Simulation summary

rev-vdW-DF2 run on Al(CH3)2I/Mo(321) adsorption system (remark: some starts fell apart, so it may be short-lived) finished: ΔZPVE on adsorption = -0.02 eV, net atoms-in-molecules (AIM) charge of the adsorbate = -0.25 e, change in work function due to adsorption of one adsorbate per 1.11 nm² = -0.27 eV, top harmonic vibrational frequency of the adsorbed species = 3008 cm^-1